According to r2SCAN meta-GGA, rhombohedral Li2GaAlO4 [R3m, #160] has a ΔH_f of -2.5 eV/atom. According to r2SCAN meta-GGA, cubic NaAg2RhF6 [Fm-3m, #225] has a ΔH_f of -1.8 eV/atom. At the r2SCAN+D4 level, (HNO3)2(Cl2) [P21/c] shows a ΔH_f of -0.4 eV/atom. According to r2SCAN+rVV10, trigonal NaTaCl6 [P-31c, #163] has a ΔH_f of -1.8 eV/atom. Measurements on NaTaCl6 (phase not stated) find a formation enthalpy of -1288.6 kJ/mol (single crystal, 298 K). According to DFT (PBE), Gd3GaS6 [Cmc21] has a ΔH_f of -1.8 eV/atom. According to r2SCAN meta-GGA, tetragonal Hg7F13 [P4/mmm, #123] has a ΔH_f of -1.5 eV/atom. According to r2SCAN meta-GGA, orthorhombic LuScAu [Pnma, #62] has a ΔH_f of -0.7 eV/atom. At the r2SCAN meta-GGA level, tetragonal Be2NiS3 [P42/mmc, #131] shows a ΔH_f of -0.9 eV/atom. According to r2SCAN meta-GGA, rhombohedral Ba3La4O9 [R3, #146] has a ΔH_f of -3.3 eV/atom. At the r2SCAN meta-GGA level, La2Cd7Bi7 [Cm] shows a ΔH_f of -0.3 eV/atom. According to r2SCAN meta-GGA, rhombohedral GaPaCl6 [R3, #146] has a ΔH_f of -1.8 eV/atom. According to r2SCANh, LuCd2NbO6 [R3] has a ΔH_f of -2.5 eV/atom. According to r2SCANh, hexagonal ZnBe2N2 [P63mc, #186] has a ΔH_f of -0.8 eV/atom. According to r2SCAN meta-GGA, orthorhombic La2AlO3N [Cmcm, #63] has a ΔH_f of -3.0 eV/atom. At the HSE06 hybrid DFT level, rhombohedral Na3LiW2O8 [R-3m, #166] shows a ΔH_f of -2.2 eV/atom. According to r2SCAN meta-GGA, tetragonal LiIrSiO4 [P4122, #91] has a ΔH_f of -2.0 eV/atom.